We ran SG4 on rock-salt ZrC (Fm-3m) (+1% uniaxial strain along [111]) and found that its lowest zone-center optical phonon frequency (negative if imaginary) is 439.7 cm⁻¹.
When BeCdSSe (Pmc21) is calculated with PET-MAD-S 1.6 (machine-learned potential), the lowest zone-center optical phonon frequency (negative if imaginary) is 52.41 cm⁻¹.
When Mn2IrIn (F-43m) is calculated with DFT (PBEsol) (remark: not the ground state), the lowest zone-center optical phonon frequency (negative if imaginary) is 126.6 cm⁻¹.
We ran DFT (PBEsol) on Ru3Pt2Ni (P4/mmm) ((100) in-plane biaxial strain of +0.75%) and found that its lowest zone-center optical phonon frequency (negative if imaginary) is 86.54 cm⁻¹.
We ran r2SCAN meta-GGA on SrAg2PbCl6 (R-3) (uniaxial strain ∥ [1-100]: +1.5%) and found that its lowest zone-center optical phonon frequency (negative if imaginary) is 35.98 cm⁻¹.
We ran r²SCAN+D3(BJ) on BeLiVO4 (I-4) and found that its lowest zone-center optical phonon frequency (negative if imaginary) is 231.5 cm⁻¹, its mean electronic dielectric constant ε∞ is 3.382, its polarization-averaged long-wavelength refractive index is 1.839 and its optical anisotropy Δn (ne − no) is -0.010.
When LaTe2 (C2/m) is calculated with DFT (PBEsol), the lowest zone-center optical phonon frequency (negative if imaginary) is 39.41 cm⁻¹.
When In4GaAlAs6 (P3m1) is calculated with PET-OMAD-S+D3(BJ) (machine-learned potential), the lowest zone-center optical phonon frequency (negative if imaginary) is 27.90 cm⁻¹, the Tr(κL)/3 at 300 K is 9.893 W/m-K, the basal-plane (⊥ c) lattice thermal conductivity at T = 300 K is 10.85 W/m-K, the phonon thermal conductivity along the c-axis at 300 K is 7.986 W/m-K and the average lattice thermal conductivity of the isotopically pure crystal at 300 K is 9.918 W/m-K.
We ran r²SCAN+D3(BJ) on BaMgBiF (P4/nmm) (+2% biaxial strain in the (001) plane) and found that its lowest zone-center optical phonon frequency (negative if imaginary) is 58.49 cm⁻¹, its mean electronic dielectric constant ε∞ is 7.252 and its polarization-averaged long-wavelength refractive index is 2.693.
When TaNbCu3Al3 (P4mm) is calculated with PET-OMAD-S (machine-learned potential), the lowest zone-center optical phonon frequency (negative if imaginary) is 104.8 cm⁻¹.
We ran MACE-MPA-0 (machine-learned potential) on SrSi2-type BaSi2 ((111) in-plane biaxial strain of +1%) and found that its lowest zone-center optical phonon frequency (negative if imaginary) is 65.14 cm⁻¹.
When TiCoGe (P-62m) ((0001) in-plane biaxial strain of +2.4%) is calculated with DFT (PBEsol), the lowest zone-center optical phonon frequency (negative if imaginary) is -44.65 cm⁻¹.
When ordered In0.6Ga0.4As (R3m) ((0001) in-plane biaxial strain of +1.5%) is calculated with SevenNet-l3i5 (machine-learned potential), the lowest zone-center optical phonon frequency (negative if imaginary) is 34.67 cm⁻¹.
When InB3As4 (Cm) is calculated with r2SCAN meta-GGA, the lowest zone-center optical phonon frequency (negative if imaginary) is 49.40 cm⁻¹.
We ran HISS on WRu2Ni (I4/mmm) (remark: doubtful: it relaxed to a cell whose proportions differ from the given one's by over 8%) and found that its lowest zone-center optical phonon frequency (negative if imaginary) is 163.2 cm⁻¹.
When Sn2GeSi5 (P3m1) (+0.8% biaxial strain in the (0001) plane) is calculated with r2SCAN meta-GGA, the lowest zone-center optical phonon frequency (negative if imaginary) is 49.85 cm⁻¹.